First-principles data

1. cubic AlIr (space group Pm-3m, no. 221), Ar bound to the Ir vacancy, Ar next to 8 Al and 6 Ir: PBEsol on rescaled r²SCAN geometries (remark: not checked against measurements; the real crystal is probably full of vacancies, unlike this ideal one; the small cell strains the interstitial, raising its energy) binding energy of interstitial argon to the vacancy excluding ZPE (positive for attraction) 6.83 eV, trapping energy of interstitial argon at the vacancy (positive if trapping is favourable, including r2SCAN zero-point energy) 6.85 eV
2. hexagonal AlCTi2 (space group P63/mmc, no. 194), Ar bound to the C vacancy, Ar next to 6 Ti: r²SCAN+rVV10 on rescaled r²SCAN geometries (remark: not checked against measurements) binding energy of interstitial argon to the vacancy excluding ZPE (positive for attraction) 0.46 eV, trapping energy of interstitial argon at the vacancy (positive if trapping is favourable, including r2SCAN zero-point energy) 0.45 eV
3. orthorhombic Si2Zr (space group Cmcm, no. 63), Ar bound to the Si vacancy, the lowest of the inequivalent Si sites, Ar next to 12 Si and 4 Zr: r²SCAN (remark: not checked against measurements; includes the vacancy's move to another kind of site) binding energy of interstitial argon to the vacancy excluding ZPE (positive for attraction) 3.62 eV, Eb of interstitial Ar to the vacancy (with ZPE, Eb > 0 for attraction) 3.64 eV
4. cubic Al2Pt (space group Fm-3m, no. 225), Ar bound to the Pt vacancy, Ar next to 8 Al: r²SCAN+rVV10 on rescaled r²SCAN geometries (remark: not checked against measurements; the lowest interstitial has a host atom off its site, which may take a high barrier to reach; in the undisturbed crystal it would dissolve less, bind to vacancies much more strongly and perhaps move faster) binding energy of interstitial argon to the vacancy excluding ZPE (positive for attraction) 2.06 eV, trapping energy of interstitial argon at the vacancy (positive if trapping is favourable, including r2SCAN zero-point energy) 2.06 eV
5. orthorhombic Si2Ti (space group Cmcm, no. 63), Ar bound to the Ti vacancy, Ar next to 10 Si and 2 Ti: PBEsol on rescaled r²SCAN geometries (remark: not checked against measurements; the lowest interstitial has a host atom off its site, which may take a high barrier to reach; the small cell strains the interstitial, raising its energy) binding energy of interstitial argon to the vacancy excluding ZPE (positive for attraction) 4.60 eV, trapping energy of interstitial argon at the vacancy (positive if trapping is favourable, including r2SCAN zero-point energy) 4.60 eV
6. cubic RuSi (space group Pm-3m, no. 221), Ar bound to the Si vacancy, Ar next to 8 Ru and 6 Si: RPBE on rescaled r²SCAN geometries (remark: not checked against measurements; the small cell strains the interstitial, raising its energy) binding energy of interstitial argon to the vacancy excluding ZPE (positive for attraction) 5.91 eV, trapping energy of interstitial argon at the vacancy (positive if trapping is favourable, including r2SCAN zero-point energy) 5.91 eV
7. Mo3Al (space group Pm-3n), Ar trapped at a vacancy of Al, Ar next to 12 Mo: RPBE on rescaled r²SCAN geometries (remark: not checked against measurements) binding energy of interstitial argon to the vacancy excluding ZPE (positive for attraction) 5.89 eV, trapping energy of interstitial argon at the vacancy (positive if trapping is favourable, including r2SCAN zero-point energy) 5.92 eV